{"formula": "YLuS3", "sg": "Cmcm, orthorhombic", "case": "neutral native Lu interstitial (Lu(i)), 30-atom cell", "xc": "r2SCAN", "largest displacement magnitude among host-lattice atoms [Å]": 0.226}
{"formula": "NbIrCo4", "sg": "F-43m, cubic", "case": "neutral N in an interstitial position (N(i)), 24-atom cell", "xc": "r2SCAN", "largest displacement magnitude among host-lattice atoms [Å]": 0.360}
{"formula": "Zr2ZnIn", "sg": "P4/mmm, tetragonal", "case": "neutral native In interstitial (In(i)), 32-atom cell", "xc": "r2SCAN", "remark": "doubtful: a label or description may not fit the structure that was computed", "largest displacement magnitude among host-lattice atoms [Å]": 3.114}
{"formula": "Sr4SbP2", "sg": "I-42d", "case": "neutral Xe interstitial, 28-atom cell", "xc": "r2SCAN", "largest displacement magnitude among host-lattice atoms [Å]": 3.437}
{"formula": "Ti3Cu", "sg": "Pm-3n, cubic", "case": "neutral C in an interstitial position (C(i)), 32-atom cell", "xc": "r2SCAN", "largest displacement magnitude among host-lattice atoms [Å]": 0.441}
{"formula": "B2NP", "sg": "R3m, rhombohedral", "case": "neutral B vacancy (V(B)) (site 1 of 4), 32-atom cell", "xc": "r2SCAN", "largest displacement magnitude among host-lattice atoms [Å]": 0.270}
{"formula": "TaNbN", "sg": "P-3m1, trigonal", "case": "neutral H in an interstitial position (H(i)), 24-atom cell", "xc": "r2SCAN", "largest displacement magnitude among host-lattice atoms [Å]": 0.034}
{"formula": "HfVSi2O7", "sg": "C2, monoclinic", "case": "neutral He in an interstitial position (He(i)), 33-atom cell", "xc": "HSE06", "largest displacement magnitude among host-lattice atoms [Å]": 0.886}
{"formula": "KYRuH6", "sg": "F-43m", "case": "neutral O interstitial, 36-atom cell", "xc": "r2SCAN", "largest displacement magnitude among host-lattice atoms [Å]": 1.138}
{"formula": "Y3Fe4Si4", "sg": "I-43m, cubic", "case": "neutral Xe in an interstitial position (Xe(i)), 33-atom cell", "xc": "r2SCAN", "largest displacement magnitude among host-lattice atoms [Å]": 1.615}
{"formula": "V4SbSe8", "sg": "I-4m2, tetragonal", "case": "neutral H in an interstitial position (H(i)), 26-atom cell", "xc": "PBEsol", "largest displacement magnitude among host-lattice atoms [Å]": 0.141}
{"formula": "Ta2NbNi3Al6", "sg": "Cm, monoclinic", "case": "neutral Ni-on-Al antisite (Ni(Al)) (site 1 of 6), 36-atom cell", "xc": "r2SCAN", "largest displacement magnitude among host-lattice atoms [Å]": 0.143}
{"formula": "SrSnP2O8", "sg": "P-3", "case": "neutral Cu interstitial, 36-atom cell", "xc": "r2SCAN", "largest displacement magnitude among host-lattice atoms [Å]": 0.162}
{"formula": "Hf4InTe8", "sg": "R-3m, rhombohedral", "case": "neutral native Te interstitial (Te(i)), 52-atom cell", "xc": "r2SCAN", "largest displacement magnitude among host-lattice atoms [Å]": 0.643}
{"formula": "Sc2Pt4ZnSi3", "sg": "P-4m2, tetragonal", "case": "neutral native Pt interstitial (Pt(i)), 30-atom cell", "xc": "r2SCAN", "largest displacement magnitude among host-lattice atoms [Å]": 1.228}
{"formula": "TiTaAl4", "sg": "I-4m2, tetragonal", "case": "neutral N in an interstitial position (N(i)), 24-atom cell", "xc": "r2SCAN", "largest displacement magnitude among host-lattice atoms [Å]": 0.066}
{"formula": "Ca3AuIn3Ge2", "sg": "P31m", "case": "neutral B interstitial, 27-atom cell", "xc": "r2SCAN", "largest displacement magnitude among host-lattice atoms [Å]": 0.318}
{"formula": "ordered Hf0.25Zr0.25Ti0.5N", "sg": "R-3m, rhombohedral", "case": "neutral H in an interstitial position (H(i)), 32-atom cell", "xc": "r2SCAN", "largest displacement magnitude among host-lattice atoms [Å]": 0.117}
{"formula": "cubic CsMnCl3", "case": "neutral O in an interstitial position (O(i)), 30-atom cell", "xc": "r2SCAN", "largest displacement magnitude among host-lattice atoms [Å]": 0.729}
{"formula": "Cr8Co", "sg": "I4/mmm, tetragonal", "case": "neutral N in an interstitial position (N(i)), 27-atom cell", "xc": "PBEsol", "largest displacement magnitude among host-lattice atoms [Å]": 0.378}
{"formula": "Si4C", "sg": "C2, monoclinic", "case": "neutral Si vacancy (V(Si)) (site 2 of 5), 40-atom cell", "xc": "r2SCAN", "largest displacement magnitude among host-lattice atoms [Å]": 0.563}
{"formula": "BaAg2ZnF8", "sg": "P-1, triclinic", "case": "neutral native F interstitial (F(i)), 36-atom cell", "xc": "r2SCAN", "largest displacement magnitude among host-lattice atoms [Å]": 0.433}
{"formula": "Ge3As2P", "sg": "C2/m, monoclinic", "case": "neutral Li in an interstitial position (Li(i)), 36-atom cell", "xc": "r2SCAN+D3(BJ)", "largest displacement magnitude among host-lattice atoms [Å]": 0.205}
{"formula": "La4Ge3", "sg": "I-43d, cubic", "case": "neutral H in an interstitial position (H(i)), 28-atom cell", "xc": "r2SCAN", "largest displacement magnitude among host-lattice atoms [Å]": 0.147}
{"formula": "Al7As6Sb", "sg": "R3m, rhombohedral", "case": "neutral H in an interstitial position (H(i)), 42-atom cell", "xc": "r2SCAN", "largest displacement magnitude among host-lattice atoms [Å]": 0.393}
{"formula": "BaScP2O8", "sg": "P-3m1", "case": "neutral Li interstitial, 36-atom cell", "xc": "r2SCAN", "largest displacement magnitude among host-lattice atoms [Å]": 0.442}
{"formula": "YAgSeTe", "sg": "Cmm2, orthorhombic", "case": "neutral native Y interstitial (Y(i)), 32-atom cell", "xc": "r2SCAN", "largest displacement magnitude among host-lattice atoms [Å]": 2.496}
{"formula": "Ta13W3", "sg": "Amm2, orthorhombic", "case": "neutral Ta vacancy (V(Ta)) (site 2 of 7), 32-atom cell", "xc": "r2SCAN", "largest displacement magnitude among host-lattice atoms [Å]": 0.165}
{"formula": "Ti2WCu", "sg": "P4/mmm, tetragonal", "case": "neutral Cu vacancy (V(Cu)), 32-atom cell", "xc": "r2SCAN", "largest displacement magnitude among host-lattice atoms [Å]": 0.042}
{"formula": "Hf2GeSiO8", "sg": "C2", "case": "neutral O vacancy (next to 1 Si), 24-atom cell", "xc": "r2SCAN", "largest displacement magnitude among host-lattice atoms [Å]": 0.202}
{"formula": "CrVP2O8F2", "sg": "P-1, triclinic", "case": "neutral native Cr interstitial (Cr(i)), 28-atom cell", "xc": "PBEsol", "largest displacement magnitude among host-lattice atoms [Å]": 0.420}
{"formula": "KFeMo2O8", "sg": "P-3m1, trigonal", "case": "neutral native K interstitial (K(i)), 36-atom cell", "xc": "r2SCAN", "largest displacement magnitude among host-lattice atoms [Å]": 0.199}